Simulation summary

Formula & Space group & System & Theory & Remark & Result \\
\hline
tetragonal Pt$_5$AlP & P4/mmm & neutral Al vacancy (V$_{\mathrm{Al}}$), 28-atom cell, from the pure elements & PET-OMat-S (machine-learned potential) & - & ΔE$_f$ 3.14 eV \\
rhombohedral In$_4$P$_3$As & R$\bar{3}$m & - & GGA-PBEsol & - & average DOS within approximately ±0.4 eV of the Fermi level 0.432 states/eV per atom \\
monoclinic Be$_2$Zn$_3$Se$_2$Te$_3$ & Cm & Sb substitutional on Te (Sb$_{\mathrm{Te}}$) (site 2 of 3), 1 in 9 & r²SCAN & doubtful: the moment doesn't fit the electron count, so bands are partly filled on this k-mesh & total magnetic moment per cell 0.556 μ_B; maximum local spin moment 0.077 μ_B \\
monoclinic Pt$_2$NiPd$_2$ & Cm & - & GGA-PBEsol & - & average distance from Ni to its 12 nearest neighbors 2.698 Å; average distance from Pd to its 12 nearest neighbors 2.709 Å \\